Computed values

[HSE06+D3(BJ)] near-interface hydrogen interstitial in a-HfO2/ML-WS2, site 0.4 Å deep in the WS2 monolayer from interface 1, bound to 1 O (charge +1) or to 1 Hf (charge -1) (remark: one site in one model; a metastable level; its depth differs with its charge; this method missed its lab check; includes rebonding): optical (0 → -1) transition level above the monolayer WS2 VBM = 1.72 eV, relaxation energy after the vertical transition from charge 0 to -1 = 1.18 eV, configuration coordinate displacement ΔQ for the 0/-1 transition = 10.4 amu^½ Å